Computed values

triclinic La4Ti5Te3O24 [P1, triclinic], V_Ti× (site 1 of 5), 36 atoms per supercell by DFT-PBE → net spin moment of the cell 2 μB, largest spin moment on one atom 0.622 μB
trigonal ordered In0.5Al0.5Sb [P3m1, trigonal], V_In×, 36 atoms per supercell by DFT (r2SCAN) (remark: doubtful) → net spin moment of the cell 0.246 μB, largest spin moment on one atom 0.032 μB
orthorhombic ordered Hf0.25Ti0.75O2 [C222, orthorhombic], N_O (site 1 of 3), on 1 of 24 sublattice sites by DFT-PBEsol → net spin moment of the cell 1 μB, largest spin moment on one atom 0.474 μB
monoclinic Cd2Mn3Te5 (cadmium manganese telluride) [Cm, monoclinic], Se_Te (site 4 of 5), on 1 of 15 sublattice sites by DFT-PBEsol (remark: not the ground state) → net spin moment of the cell 44.95 μB, largest spin moment on one atom 4.303 μB
low quartz (SiO2), F_O, on 1 of 18 sublattice sites by DFT (r2SCAN) → net spin moment of the cell 1 μB, largest spin moment on one atom 0.287 μB
InSb-I, Cd_In, on 1 of 16 sublattice sites by DFT (r2SCAN) (remark: doubtful) → net spin moment of the cell 0.153 μB, largest spin moment on one atom 0.008 μB
trigonal Al2NP [P3m1, trigonal], Si_P, dopant: Si, 11.1% by PBE+D3(BJ) (remark: doubtful) → net spin moment of the cell 0.260 μB, largest spin moment on one atom 0.069 μB
monoclinic TlBiF4 (thallium bismuth fluoride) [P21, monoclinic], V_F× (site 2 of 4), 24 atoms per supercell by AM05 → net spin moment of the cell 1 μB, largest spin moment on one atom 0.761 μB
trigonal ordered Mg0.25Cd0.25Zn0.5O [P3m1, trigonal], V_O× (site 3 of 8), 48 atoms per supercell by vdW-DF-cx → net spin moment of the cell 0.000 μB, largest spin moment on one atom 0.000 μB
rhombohedral ScIn3O6 (scandium indium oxide) [R3, rhombohedral], V_In× (site 1 of 3), 30 atoms per supercell by RPBE → net spin moment of the cell 3 μB, largest spin moment on one atom 0.459 μB
tetragonal Ba3ZrHf2O9 (barium zirconium hafnium oxide) [P4/mmm, tetragonal], V_Ba× (site 1 of 2), 30 atoms per supercell by DFT (r2SCAN) (remark: doubtful) → net spin moment of the cell 2 μB
cubic TiNbCo4 intermetallic [F-43m, cubic], Co_Nb×, 24 atoms per supercell by DFT (r2SCAN) (remark: doubtful) → net spin moment of the cell 22.66 μB
tetragonal ordered PbZr0.5Ti0.5O3 [P4mm, tetragonal], Nb_Zr, on 1 of 4 sublattice sites by DFT-PBEsol (remark: doubtful) → net spin moment of the cell 0.001 μB, largest spin moment on one atom 0.001 μB
InGa2AlSb4 [Pm], Pb substituting for In, 1 in 4 by PW91 (remark: doubtful) → net spin moment of the cell 0.040 μB, largest spin moment on one atom 0.004 μB
BN, Si_N in a sheet, on 1 of 16 sublattice sites by DFT-PBEsol → net spin moment of the cell 1 μB, largest spin moment on one atom 0.247 μB
monoclinic ordered In0.6Ga0.4As0.6Sb0.4 [Cm, monoclinic], As_In× (next to 1 As and 3 Sb), 30 atoms per supercell by r²SCAN+D4 (remark: doubtful) → net spin moment of the cell 0.222 μB, largest spin moment on one atom 0.048 μB
Al2BN3, neutral B vacancy in a sheet, 24-atom cell by DFT-PBEsol → net spin moment of the cell 3 μB, largest spin moment on one atom 0.616 μB
monoclinic Mg2ZnO3 (magnesium zinc oxide) [P2/m, monoclinic], Li_Zn, on 1 of 8 sublattice sites by DFT (r2SCAN) → net spin moment of the cell 1 μB, largest spin moment on one atom 0.085 μB
alpha-PbF2 [Pnma], Bi substituting for Pb, 1 in 8 by DFT (r2SCAN) → net spin moment of the cell 1 μB, largest spin moment on one atom 0.533 μB
trigonal Ga5AlN6 (gallium aluminum nitride) [P31m, trigonal], V_N× (site 1 of 3), 36 atoms per supercell by PBE+D3(BJ) (remark: doubtful: the moment doesn't fit the electron count, so bands are partly filled on this k-mesh) → net spin moment of the cell 0.555 μB, largest spin moment on one atom 0.045 μB
InGaAl4P6 [C222], neutral P vacancy (next to 4 Al), 24-atom cell by DFT (LDA) (remark: doubtful) → net spin moment of the cell 0.481 μB, largest spin moment on one atom 0.104 μB
orthorhombic ordered W0.75Mo0.25SSe [Pmm2, orthorhombic], Sb_Se (site 1 of 2), on 1 of 8 sublattice sites by rev-vdW-DF2 (remark: doubtful: the moment doesn't fit the electron count, so bands are partly filled on this k-mesh) → net spin moment of the cell 0.745 μB, largest spin moment on one atom 0.077 μB
Rb2PdC2 [P-3m1], B substituting for C, under -0.75% of biaxial strain in the (0001) plane, 1 in 12 by DFT-PBE (remark: doubtful) → net spin moment of the cell 1 μB
tetragonal ZnAlGaSe4 (zinc aluminum gallium selenide) [I-4, tetragonal], Ge_Ga, on 1 of 5 sublattice sites by DFT-PBEsol → net spin moment of the cell 1 μB, largest spin moment on one atom 0.148 μB